Simulation summary

NaTlIn2Br8 in #155; HSE06; calculated bandgap 4.1 eV
La2Au2Zn in P4/mbm; r2SCAN; zinc 3d occupation number per atom 10; occupied Zn 3d band centre relative to EF -7.07 eV
Rh4AuAl5 in #123; r2SCAN; σ_abs/V for a small spherical nanoparticle in water at λ = 400–700 nm 22 μm²/μm³; σ_abs/V for a small spherical nanoparticle in water at λ = 700–1350 nm 5.8 μm²/μm³
LiEuSb in #62; r2SCAN+rVV10; europium 5d occupation number per atom 1.5; europium 4f occupation number per atom 6.9; occupied Eu 4f band centre relative to EF -0.31 eV; antimony 5s occupation number per atom 1.5; occupied Sb 5s band centre relative to EF -9.33 eV; antimony 5p occupation number per atom 4.1
FeCoNi6 in #123; r2SCAN; width of the hyperbolic region 0.00 eV; mean imaginary part of the interband dielectric function from 800 to 2500 nm 35
Pb5Zr3Ti2O15 in #35; HSE06; calculated bandgap 3.4 eV
NbVO4 in I41md; r2SCAN+U; calculated min. direct gap 1.16 eV
KNiPu2S4 in #63; r2SCAN; density of states at the Fermi energy 0.34 per eV per atom
K2TaCl4F2 in C2/m; r2SCAN+rVV10; magnitude of the Ta spin magnetic moment with spin-orbit coupling 0.33 μ_B
Li2HgRhF8 in #65; r2SCAN shifted to the HSE06 gap; calculated E_onset − Eg 0.00 eV; threshold energy for direct absorption of 10 per micrometer 4.15 eV; direct absorption coefficient at 589 nm 4.9 per μm; limiting efficiency of a 0.5-micrometre-thick solar cell based on the direct absorption spectrum 16.4 %
Cu3Ga4Se8 in #81; r2SCAN; bulk elastic modulus 56 GPa
Ba3U2O7 in #5; r2SCAN+U; mean Bader effective charge QB of Ba 1.55 e; mean Bader effective charge QB of U 2.50 e; mean Bader effective charge QB of O -1.38 e